Computed values

Crystal, System, Functional, Remark, Bond dissociation energy at 0 K [eV]
gas-phase dissociation TiCp(OH)2 → TiCp(OH) + OH, -, CCSD(T)//ωB97X-D3(BJ), not checked against measurements, 4.99
the gas-phase dissociation Zr(NHtBu)(OMe)3 → Zr(NHtBu)(OMe)2 + OCH3, -, B2GP-PLYP-D3(BJ)//ωB97X-D3(BJ), not checked against measurements, 4.94
the gas-phase dissociation ZrCl3(NMe2) → ZrCl3 + NMe2, -, CCSD(T)//ωB97X-D3(BJ), not checked against measurements, 3.99
gas-phase dissociation GeMe3Et → GeMe3 + C2H5, -, CCSD(T)//ωB97X-D3(BJ), not checked against measurements, 3.35
the gas-phase dissociation AsMe2(OiPr) → AsMe2 + OiPr, -, CCSD(T)//ωB97X-D3(BJ), not checked against measurements, 3.24
"Pt(OH)–acac bond cleavage in gaseous Pt(OH)(acac), releasing acac", acac: acetylacetonato, PBE0-D3(BJ)//ωB97X-D3(BJ), not checked against measurements, 3.46
gas-phase dissociation Cu(acac)(thf) → Cu(thf) + acac, "acac: acetylacetonato, thf: tetrahydrofuran", ωB97M-V//ωB97X-D3(BJ), not checked against measurements, 3.99
vapor-phase elimination of atomic Cl from ZrCl₃(NCO) to give ZrCl₂(NCO), -, CCSD(T)//ωB97X-D3(BJ), not checked against measurements, 4.94
cleavage of the FeI₂(CO)–CO bond in gas-phase FeI₂(CO)₂, -, CCSD(T)//ωB97X-D3(BJ), not checked against measurements; a ground state's spin is unsure, 0.65
gas-phase dissociation AlF3(PMe3) → AlF2(PMe3) + F, -, CCSD(T)//ωB97X-D3(BJ), not checked against measurements, 7.15
gas-phase dissociation AlMe2(OPh) → AlMe(OPh) + CH3, -, CCSD(T)//ωB97X-D3(BJ), not checked against measurements, 3.56
gas-phase dissociation CrO2(OH)(OiPr) → CrO(OH)(OiPr) + O, -, ωB97M-V//ωB97X-D3(BJ), not checked against measurements; the double hybrid and the other functionals disagree, 3.94
gas-phase dissociation Se(NH2)(NHtBu) → Se(NHtBu) + NH2, -, CCSD(T)//ωB97X-D3(BJ), not checked against measurements, 2.24
"Mn(OH)–amidinate bond cleavage in gaseous Mn(OH)(Me-amd), releasing Me-amd", "Me-amd: N,N'-dimethylacetamidinato", r2SCAN-D4//ωB97X-D3(BJ), not checked against measurements, 3.59
gas-phase dissociation InMe3(OMe2) → InMe2(OMe2) + CH3, -, CCSD(T)//ωB97X-D3(BJ), not checked against measurements, 2.84
cleavage of the Fe(CO)₂(N₂)–CO bond in gas-phase Fe(CO)₃(N₂), -, CCSD(T)//ωB97X-D3(BJ), not checked against measurements; some of this molecule's thresholds have a large triples correction; spin-contaminated; a ground state's spin is unsure, 1.52
the gas-phase dissociation MoCl5(NiPr2) → MoCl5 + NiPr2, -, r2SCAN-D4//ωB97X-D3(BJ), not checked against measurements, 1.06
the gas-phase dissociation Mn(SiH3)(CO)5 → Mn(CO)5 + SiH3, -, r2SCAN-D4//ωB97X-D3(BJ), not checked against measurements, 2.48
gas-phase dissociation GaF3(NCMe) → GaF2(NCMe) + F, NCMe: acetonitrile, CCSD(T)//ωB97X-D3(BJ), not checked against measurements, 5.77
gas-phase dissociation LaCl3(PMe3) → LaCl2(PMe3) + Cl, -, ωB97M-V//ωB97X-D3(BJ), not checked against measurements, 5.70
gas-phase dissociation Zr(NHMe)(NMe2)3 → Zr(NMe2)3 + NHMe, -, PBE0-D3(BJ)//ωB97X-D3(BJ), not checked against measurements, 3.84
gas-phase dissociation InMe2(iPr-amd) → InMe2 + iPr-amd, "iPr-amd: N,N'-diisopropylacetamidinato", PBE0-D3(BJ)//ωB97X-D3(BJ), not checked against measurements, 3.61
cleavage of the SnF₄–NH₃ bond in gas-phase SnF₄(NH₃), -, CCSD(T)//ωB97X-D3(BJ), not checked against measurements, 1.16
the gas-phase dissociation Sb(NHMe)3 → Sb(NHMe)2 + NHMe, -, PBE0-D3(BJ)//ωB97X-D3(BJ), not checked against measurements, 2.50